With DFT (PBEsol), we obtain for AsVO4 [I4_1/amd] a theoretical smallest valence-to-conduction band gap at the same k-point of 1.501 eV.

Calculations on SnSi2P3 [P1] with HSE06 hybrid DFT yield a theoretical energy band gap of 0.9 eV.

Calculations on CaRu2S4O2 [C2] with MACE-MPA-0 (machine-learned potential) (remark: doubtful: the cell and its end members may not have kept one structure) yield a ΔE_mix vs. P-31m CaRu2O6 and P-31m CaRu2S6 of 69.43 meV atom⁻¹.

Calculations on hexagonal Al4SiC4 (+2% [1-100] uniaxial strain) with DFT (PBEsol) yield a lowest optical phonon frequency at Γ (imaginary shown as negative) of 80.49 1/cm.

With HSE06 hybrid DFT, we obtain for HfIrSn [F-43m] a D(E) averaged from about 0.2 eV below to about 0.2 eV above EF of 1.004 states/eV per atom, a Fermi-surface average of vF of 3.343 10⁵ m/s, a G_Hill of 44.26 GPa, a Young's modulus (Voigt–Reuss–Hill average) of 121.5 GPa, a C11 of 237.1 GPa and a C12 of 120.8 GPa.

Calculations on La2CuSi3 [P-6m2] (on the lattice of La2AgSi3) with r2SCAN meta-GGA yield a ρ(300 K) of 42 uOhm cm.

Calculations on LiCa2SbO [P4/mmm] with DFT (PBEsol) yield a G_Hill of 48.31 GPa, a Young's modulus (Voigt–Reuss–Hill average) of 114.6 GPa, a C11 of 128.4 GPa, a C12 of 29.42 GPa and a C13 of 34.54 GPa.

Calculations on CdHfZn [I4mm] with PET-OMat-S (machine-learned potential) yield a ΔHf of -0.1 eV atom⁻¹.

Calculations on Ta4ZrNb [P2/m] with SG4 yield a D(E) averaged from about 0.4 eV below to about 0.4 eV above EF of 1.392 states/eV per atom.

With r2SCAN meta-GGA, we obtain for Sc2TeSe [R-3m] a ρab (phonon-limited, 300 K) of 55.70 uOhm cm, a phonon contribution to the c-axis resistivity at 300 K of 189.6 uOhm cm, an e-ph coupling constant of 0.488 and an average distance an electron travels between collisions at 300 K of 3.488 nm.

With r2SCAN meta-GGA, we obtain for MgCdPb2Sb4 [I-4] a lowest optical phonon frequency at Γ (imaginary shown as negative) of 31.75 1/cm.

Calculations on Ag3Ga3S3Te2Se [P31m] (on the lattice of In3Ga3S3Te2Se) with mTASK yield a D(E) averaged from about 0.4 eV below to about 0.4 eV above EF of 0.429 states/eV per atom.

With r2SCAN meta-GGA, we obtain for Cu3Al [I4/mmm] a V/N of 12 Å³/atom.

Calculations on BaSrTe2O6 [R-3] with r2SCAN meta-GGA yield a theoretical density of 4.910 g cm⁻³, a mean nearest-neighbour (NN) spacing of 2.039 angstrom, a unit-cell parameter a of 6.098 angstrom, a lattice parameter c of 18.15 angstrom and an average Te-site bond length (3 nearest neighbors) of 1.876 angstrom.

With r2SCAN meta-GGA, we obtain for Cu2AlBSe4 [I-4] a C33 of 120.8 GPa, a C44 of 53.29 GPa, a Poisson's ratio (Hill) of 0.291, a longitudinal sound velocity vl (polycrystalline) of 5.132 km s⁻¹, a polycrystalline transverse sound velocity of 2.785 km s⁻¹ and a Debye temperature derived from elastic moduli of 345.5 K.

Calculations on Ga3Al4P7 [I-4m2] (keeping the Ga3Al4As7 lattice) with LC-ωPBE yield a theoretical energy band gap of 6.7 eV.

Calculations on Na2Cs [P6_3/mmc] with PET-OMAD-S (machine-learned potential) yield a G_Hill of 2.26 GPa, a Young's modulus (Voigt–Reuss–Hill average) of 5.75 GPa, a C11 of 7.40 GPa, a C12 of 3.80 GPa, a C13 of 1.07 GPa and a C33 of 11.12 GPa.

Calculations on Sr2AgSb [R-3m] with r2SCAN meta-GGA yield a theoretical energy band gap of 0.3 eV.

With PET-OMAD-S+D3(BJ) (machine-learned potential), we obtain for HgHCl [P1] (remark: without LO-TO splitting) a maximum zone-center phonon frequency (no LO-TO splitting) of 4070 1/cm.

With DFT (PBEsol), we obtain for Ti2NiGa [P4/mmm] a V/N of 14 Å³/atom.

Calculations on HfVNi2Ge4 [P4mm] (keeping the HfTiNi2Ge4 lattice) with DFT (PBEsol) yield a D(E) averaged from about 0.2 eV below to about 0.2 eV above EF of 0.753 states/eV per atom, a spin polarization P close to the Fermi level of -10.83 % and a maximum spin magnetic moment on a single atom of 0.474 Bohr magnetons.

With DFT (PBEsol), we obtain for C40 TaGe2 [P6_422] (remark: without LO-TO splitting) a maximum zone-center phonon frequency (no LO-TO splitting) of 252 1/cm.

Calculations on Si3C [P6_3mc] with HSE06 hybrid DFT yield a D(E) averaged from about 0.2 eV below to about 0.2 eV above EF of 0.097 states/eV per atom.

With DFT-LDA, we obtain for NbGa [Cmcm] (-1% biaxial strain in the (010) plane) a V/N of 16 Å³/atom.

Calculations on CaInPd2 [P4/mmm] with HSE12 yield a V/N of 19 Å³/atom.

Calculations on RbHgInBr6 [P312] with PBEsol+D3(BJ) (remark: doubtful) yield a mh* (harmonic average over directions) of 3.898 m_0.

With HSE06 hybrid DFT, we obtain for BeCd3Se2Te2 [Fmm2] a mh* (harmonic average over directions) of 0.302 m_0.

Calculations on Ta2W4Nb [R-3m] with DFT (PBEsol) yield a D(E) averaged from about 0.2 eV below to about 0.2 eV above EF of 0.533 states/eV per atom, a G_Hill of 101.0 GPa, a Young's modulus (Voigt–Reuss–Hill average) of 269.2 GPa, a C11 of 395.1 GPa, a C12 of 202.0 GPa and a C13 of 207.7 GPa.

With LDA+SOC, we obtain for BeCdSeTe [Pmm2] (+1% [001] uniaxial strain) a theoretical smallest valence-to-conduction band gap at the same k-point of 0.656 eV.

With rMS-RPBEl, we obtain for Zr3MoRu2 [P4/mmm] a V/N of 18 Å³/atom.

With DFT (PBEsol), we obtain for ZnHfN2 [P3m1] (at a pressure of 15 GPa) a V/N of 11 Å³/atom.

With r2SCAN+rVV10, we obtain for CsNbTeO6 [P312] a V/N of 18 Å³/atom.